PBE0-D3(BJ) on r²SCAN+rVV10 geometries gives one Kr atom in borophosphosilicate glass with a 3:2:14 molar ratio of boron to phosphorus to silicon (model composition Si<sub>28</sub>B<sub>6</sub>P<sub>4</sub>O<sub>75</sub>) (lowest-energy site in one cell, centered 2.98 Å from the nearest atom of the pristine glass, shortest contact Kr–O 3.12 Å) (remark: not checked against measurements; the glass is a bond-switching model) an insertion energy (from the gas phase, negative when bound) of -0.19 eV.